First-principles data

LaNiZnSi (space group R3m) (on the lattice of LaNiZnAl) was studied in HSE12+SOC, where its electronic density of states near the Fermi level (within about 0.2 eV) equals 0.515 states/eV per atom and its average v_F equals 4.963 10⁵ m/s.
Within PBEsol, CsVTe2 (space group C2/c) is found to have a mean atomic volume of 37 A^3/atom.
TiNb5 (space group C2/m) was studied in r2SCAN (remark: without LO-TO splitting), where its ω_max(Γ) equals 207 cm^-1.
Ni8Sn (space group I4/mmm) (-3% biaxial strain in the (001) plane) was studied in r2SCAN, where its mean atomic volume equals 11 A^3/atom.
Within MS1, Mg2Nb2S7 (space group C2/m) is found to have a hole effective mass m_h* harmonically averaged over directions of 0.936 m_e.
Sc2HfLi (space group P4/mmm) was studied in HSE06 (remark: without LO-TO splitting), where its ω_max(Γ) equals 319 cm^-1.
Within LDA, HgSnSeTe (space group P3m1) (on the lattice of HgZnSeTe) is found to have an electronic density of states near the Fermi level (within about 0.4 eV) of 0.232 states/eV per atom.
Within rev-vdW-DF2, ScRu6P4 (space group P-6m2) is found to have an electronic density of states near the Fermi level (within about 0.4 eV) of 0.477 states/eV per atom.
Within HSE06, Sr2Ir2GaSi (space group P4mm) (remark: doubtful: it includes the strain energy of another functional's geometry) is found to have a ΔE_f of -0.7 eV per atom.
Ca2SnTe3 (space group P-3m1) was studied in PBEsol (remark: doubtful), where its average high-frequency dielectric constant equals 10.49 and its mean long-wavelength refractive index equals 3.238.
Within HSE06, RhCuGa2 (space group I-4m2) (on the lattice of CoCuGa2) (remark: without LO-TO splitting) is found to have an ω_max(Γ) of 258 cm^-1.
Within r2SCAN, MoGeO2 (space group C2/m) (-1% biaxial strain in the (010) plane) (remark: doubtful) is found to have an electronic density of states near the Fermi level (within about 0.2 eV) of 0.327 states/eV per atom and an E_strained − E_unstrained of 1.776 meV per atom.
HfVSe2Te2 (space group P2/m) was studied in LAK, where its electronic density of states near the Fermi level (within about 0.2 eV) equals 0.294 states/eV per atom, its spin polarization ratio near the Fermi energy equals 47.49 % and its maximum site-projected spin moment equals 1.689 Bohr magnetons.
MgCaO2 (space group R-3m) (-1.6% biaxial strain in the (0001) plane) was studied in r2SCAN+D3(BJ), where its lowest Γ-point phonon frequency excluding acoustic modes (imaginary reported as negative) equals 226.8 cm^-1, its average high-frequency dielectric constant equals 3.384, its mean long-wavelength refractive index equals 1.840 and its double refraction (n_e − n_o) equals 0.011.
Cd2STe (space group Pmn21) (at 0.5 GPa) was studied in r2SCAN+D3(BJ)+SOC, where its mean atomic volume equals 29 A^3/atom.
PbGeO4 (space group P-421m) (on the lattice of SnGeO4) was studied in HSE06, where its calculated minimum direct band gap equals 2.029 eV.
Within PBEsol, Mg3GaC (space group Pm-3m) is found to have a mean atomic volume of 17 A^3/atom.
Y2C electride was studied in optB88-vdW, where its electronic density of states near the Fermi level (within about 0.2 eV) equals 0.915 states/eV per atom and its average v_F equals 2.178 10⁵ m/s.
Within PBEsol, Pt2NiZn (space group Cmmm) is found to have an electronic density of states near the Fermi level (within about 0.2 eV) of 0.965 states/eV per atom, an average v_F of 3.451 10⁵ m/s, a Voigt–Reuss–Hill shear modulus of 87.43 GPa, a VRH Young's modulus of 233.0 GPa, a free-carrier plasma energy averaged over all directions of 5.898 eV and a mean ρ_0 × λ over crystal directions of 6.479 10⁻¹⁶ Ω m².
Within RPA@r2SCAN, TiRuPtAl (space group F-43m) is found to have a ΔE_f of -0.9 eV per atom.
Within r2SCAN, MgC2 (space group P42/mnm) (+0.8% biaxial strain in the (110) plane) is found to have a (110) out-of-plane strain of -0.223 %.
CsIrTe2 (space group P-3m1) was studied in HSE06, where its elastic constant C33 equals 72.89 GPa, its elastic constant C44 equals 23.96 GPa, its Poisson's ratio ν_H in the Hill approximation equals 0.252, its longitudinal sound speed in the polycrystalline material equals 3.401 km s⁻¹, its v_t (polycrystal) equals 1.959 km s⁻¹ and its θ_D from elastic constants equals 206.4 K.
Within PET-MAD-S 1.6 (machine-learned potential), Mg4Cu2In (space group R-3m) is found to have a lowest Γ-point phonon frequency excluding acoustic modes (imaginary reported as negative) of 74.21 cm^-1.
Rb4Li2BiSb (space group Amm2) (+3% uniaxial strain along [001]) was studied in HSE12, where its calculated minimum direct band gap equals 1.372 eV, its E_strained − E_unstrained equals 1.794 meV per atom and its σ_uniaxial (tensile > 0) equals 0.470 GPa.
Within MACE-MPA-0 (machine-learned potential), GaAlBN3 (space group Imm2) is found to have a θ_D from elastic constants of 811.0 K.
In2GaAlP4 (space group P3m1) (at 2 GPa) was studied in PBEsol+SOC, where its lowest Γ-point phonon frequency excluding acoustic modes (imaginary reported as negative) equals 43.86 cm^-1.
CsRb2At3 (space group P-3m1) (-0.5% biaxial strain in the (0001) plane) was studied in r2SCAN, where its calculated bandgap energy equals 3.6 eV.
Within PBEsol, Cu2HgSiSeS2Te (space group Cm) (remark: without LO-TO splitting) is found to have an ω_max(Γ) of 445 cm^-1.
Within PET-MAD-S 1.6 (machine-learned potential), Cd3HgSSe3 (space group Pm) is found to have a Voigt–Reuss–Hill shear modulus of 14.91 GPa, a VRH Young's modulus of 40.67 GPa, a highest Gamma-point phonon wavenumber of the calculated cell of 258.3 cm^-1, an E_mix (ref. Cd4SSe3 and Hg4SSe3, both Pm) of 6.519 meV per atom, a Poisson's ratio ν_H in the Hill approximation of 0.364 and a longitudinal sound speed in the polycrystalline material of 3.426 km s⁻¹.
Within PBEsol, Zr6Nb (space group R-3) is found to have a lowest Γ-point phonon frequency excluding acoustic modes (imaginary reported as negative) of 53.42 cm^-1.
Within DD-RSH-CAM, InSbO4 (space group I41/amd) (on the lattice of InPO4) is found to have a calculated bandgap energy of 4.9 eV.
ZrNi2Sb (space group P63/mmc) was studied in LDA, where its ΔE_f equals -0.6 eV per atom.